DFT results

K2Y2SeS3 (#8) / HISS (remark: doubtful: it includes the strain energy of another functional's geometry) / alloy formation enthalpy from the P-3m1 parent compounds KYS2 and KYSe2: 5.028 meV atom⁻¹